Computed values

tetragonal InRu$_2$Ta (P4/mmm), tin substitutional on indium, substituted fraction x = 1/8 | PBEsol | substitution energy E$_{sub}$: 0.27 eV
CdB2GeO6 (R-3), Zn substituting for Cd, 1 in 4 | MACE-MPA-0 (machine-learned potential) | substitution energy E$_{sub}$: 0.03 eV
rhombohedral H$_6$RhY (R$\bar{3}$m), hafnium substitutional on yttrium, substituted fraction x = 1/8 | PET-OMat-S (machine-learned potential) | substitution energy E$_{sub}$: 2.33 eV
trigonal As$_2$Hf$_6$V (P31m), tantalum substitutional on hafnium (12-fold site), substituted fraction x = 1/18 | optB88-vdW (remark: doubtful: it includes the strain energy of another functional's geometry) | substitution energy E$_{sub}$: 0.20 eV
Cu3Au-type MnPt$_3$, palladium substitutional on manganese, substituted fraction x = 1/8 | r²SCAN+rVV10 (remark: doubtful) | substitution energy E$_{sub}$: 2.07 eV
thortveitite-type scandium digermanate, titanium substitutional on germanium, substituted fraction x = 1/6 | PBEsol | substitution energy E$_{sub}$: -4.19 eV
SrTa4O11 (P6322), Y substituting for Ta (site 1 of 2), 1 in 8 | r2SCAN (remark: doubtful) | substitution energy E$_{sub}$: 4.16 eV
orthorhombic copper(I) tetrathiophosphate (Pmn2$_1$), tellurium substitutional on sulfur (site 1 of 3), substituted fraction x = 1/16 | HSE06 (remark: doubtful: it includes the strain energy of another functional's geometry) | substitution energy E$_{sub}$: 1.13 eV